First-principles data

r2SCAN+rVV10 gives a (102)-oriented GaCd₂CuTe₄ surface (space group I4̄2m) a γ_surf of 0.43 J/m².